crystal & space group & case & theory & remark & E$_{f}$ [eV per atom] & experiment \\
\hline
Li$_{2}$GaInI$_{6}$ & Fm$\bar{3}$m, no. 225 & - & PET-OMat-S (machine-learned potential) & - & -0.6 & - \\
Rb$_{2}$SrPbBr$_{6}$ & P2$_{1}$/c, no. 14 & - & DFT (LDA) & doubtful: it includes the strain energy of another functional's geometry & -2.0 & - \\
MgAg2SiS4 & Pmn21 & - & PET-OMat-S (machine-learned potential) & - & -0.7 & - \\
SiGe$_{11}$ & P3m1, no. 156 & - & PET-OMAD-S (machine-learned potential) & - & 0.0 & - \\
ordered In$_{0.5}$Ga$_{0.5}$N & P3m1, no. 156 & - & MACE-MPA-0 (machine-learned potential) & - & -0.2 & - \\
HfCo$_{3}$Al$_{2}$ & P6/mmm, no. 191 & - & DFT-PBE & - & -0.4 & - \\
In$_{3}$AlAs$_{3}$P & R3m, no. 160 & - & DFT-PBEsol & - & -0.3 & - \\
In2SbAlN4 & I-4 & - & SevenNet-l3i5 (machine-learned potential) & - & -0.1 & - \\
FeMoPPb & Pm & - & DFT-PBE & - & 0.0 & - \\
Au$_{4}$Ag$_{5}$Sn$_{3}$ & P3m1, no. 156 & - & DFT-PBE & doubtful: it includes the strain energy of another functional's geometry & 0.0 & - \\
RbVF$_{3}$ & Pm$\bar{3}$m, no. 221 & - & DFT (r2SCAN) & doubtful: it includes the strain energy of another functional's geometry & -3.1 & - \\
ordered Ge$_{2.5}$Si$_{0.5}$N$_{4}$ & R$\bar{3}$m, no. 166 & - & PET-MAD-S 1.6+D3(BJ) (machine-learned potential) & - & -0.3 & - \\
Zr4Pt3NiGe4 & R3m & - & DFT (LDA) & doubtful: it includes the strain energy of another functional's geometry & -1.0 & - \\
rock-salt AgBr & Fm$\bar{3}$m, no. 225 & rock-salt (B1) input geometry & DFT (r2SCAN) & - & -0.5 & formation enthalpy = -100.37 kJ/mol (298 K) \\
PbTaCSn & Pmm2, no. 25 & - & LAK & doubtful: it includes the strain energy of another functional's geometry & 0.6 & - \\
PtNiGe$_{2}$ & Pmc2$_{1}$, no. 26 & - & DFT-PBE & - & -0.4 & - \\